Calculated properties

| Compound | Space group | Method | Electronic specific heat coefficient γ [mJ/(mol K²)] |
|---|---|---|---|
| V3Mo3Si2 | R32 | PBEsol with the coupling to phonons | 10.33 |
| TiNb5C5 | C2/m | PBEsol with the coupling to phonons | 12.12 |